r²SCAN+rVV10 predicts that a free-standing (010) slab of polar orthorhombic (Pca21) HfO2 with 8 cation layers (P ∥ c, 2 × (O → 2 F) per face, 26 Å² cell) (remark: not checked against measurements) has a d_1,2 (cation layers numbered from the surface, mean of both surfaces) of 2.541 Å, a d_2,3 (cation layers numbered from the surface, mean of both surfaces) of 2.652 Å, a d_3,4 (cation layers numbered from the surface, mean of both surfaces) of 2.353 Å and a d_4,5 (cation layers numbered from the surface, mean of both surfaces) of 2.682 Å. r²SCAN with semicore states predicts that an O atom (bonded to 2 In and 2 Ga at 1.86 to 2.61 Å) in InGaZnO4 with an amorphous structure (defect-free, melt-quenched sample 5) (remark: such values missed their lab check; a learned potential made the glass) has a NQCC C_Q for ¹⁷O of 4.55 MHz. rev-vdW-DF2//r²SCAN+rVV10 gives the etch step (*O)Si(CH3)3 + HF(g) → (*O)SiF(CH3)2 + CH4(g) (HF replacing CH3) on α-cristobalite SiO2(101) with 2.4 OSiMe3 and 2.4 OH per nm² (1.63 nm² cell) (remark: r2SCAN+rVV10 missed its lab check on barriers) a ΔE‡ relative to the adsorbed state of 1.57 eV, a transition-state energy relative to the separated reactants of 1.22 eV and a backward barrier from the adsorbed product state of 3.06 eV. optB86b-vdW predicts that a 5-layer stack of MoS2 in AbA CaC AbA BaB AcA stacking (stacking order: bottom → top, anions: uppercase) (remark: not checked against measurements) has an atom-averaged electrostatic potential of layer 2 minus that of layer 1 (counting from the bottom) of 65.4 mV, an atom-averaged electrostatic potential of layer 3 minus that of layer 2 (counting from the bottom) of -58.2 mV, an atom-averaged electrostatic potential of layer 4 minus that of layer 3 (counting from the bottom) of -1.4 mV and an atom-averaged electrostatic potential of layer 5 minus that of layer 4 (counting from the bottom) of -65.2 mV.